Simulation summary

[DD-PBE0 on HSE06 geometries] Ge, substitutional Co atom, experimental lattice constants, 0 charge state, S = 1/2, approximate C_3v symmetry (remark: may be spin-contaminated): total spin population on the Co atoms = 1.42 electrons, total spin population on the Ge atoms = -0.42 electrons
[r²SCAN on HSE06 geometries] sinoite (Si2N2O), Co-for-Si substitution, charge state -2, total spin 3/2, approximate point group C1: total spin population on the Co atoms = 2.58 electrons, total spin population on the N atoms = 0.25 electrons, total spin population on the O atoms = 0.11 electrons, total spin population on the Si atoms = 0.06 electrons